compound	case	theory	remark	initial-state energy (molecule next to the bond) referenced to the free gas and the bare glass [eV]
GeSe2 in non-crystalline form	reaction Ge-Se + HBr → Ge-Br + H-Se of one molecule with one Ge-Se bond, at one 2.51 Å bond picked as typical, with the attacked Ge bonded to 3 Se and 1 Ge, and the leaving Se to 3 Ge at angles of 105° and 111° to the bond	r2SCAN on r2SCAN+rVV10 geometries	not checked against measurements; a learned potential made the glass	-0.23